DFT results

With r2SCAN ΔSCF, we obtain for an O atom (neighbours In at 2.03 Å (which has 5 O), In at 2.09 Å (6 O), In at 2.16 Å (4 O); 3.35 Å from the defect) at an O vacancy (charge 0; the missing O was bonded to 3 In and 1 Ga; nearest metals In at 1.7 Å, Ga at 1.8 Å, In at 2.4 Å, In at 2.6 Å and Zn at 3.3 Å) in low-density a-InGaZnO₄ (ρ = 5.53 g/cm³) (remark: not checked against measurements; a learned potential made the glass) a XPS chemical shift ΔEb of the O 1s level relative to its mean in the defect-free film of -1.06 eV.